Calculated properties

According to HSE06, V2CrFe [Fm-3m] has a lowest optical phonon at the zone centre (negative if imaginary) of 274.7 cm⁻¹.
At the PBEsol level, ScZr2ZnCu2Al3 [Amm2] (remark: doubtful) shows an electron-phonon coupling constant λ of 0.198 and an electrons' mean free path at 300 K of 6.636 nm.
At the r2SCAN+SOC level, Hf3N [R-3c] shows a volume of 17.3 Å³ per atom.
At the PBEsol level, FeIrNi [I4mm, #107] shows a lowest optical phonon at the zone centre (negative if imaginary) of 148.5 cm⁻¹.
According to r2SCAN+SOC, IrSbP [P21/c] (+3% biaxial strain in the (001) plane, other dimensions held) has an energy relative to the unstrained cell of 40.14 meV/atom and a mean in-plane stress, positive in tension of 10.60 GPa.
At the PBEsol level, CsGeFBr2 [P21/m] shows a formation energy of -1.65 eV per atom.
At the HSE06 level, MgBeHg2S4 [I-42m] shows a theoretical smallest direct gap of 2.093 eV.
According to r2SCAN, Cd2NH [R-3m] has a formation energy of 0.53 eV per atom.